Simulation summary

[OFR2] Sc2SbTe (Pmmn) (remark: doubtful: it includes the strain energy of another functional's geometry): formation energy = -1.20 eV per atom
[HSE06] K5PtCuO2 (P4/mmm) (remark: doubtful: it includes the strain energy of another functional's geometry): formation energy = -0.60 eV per atom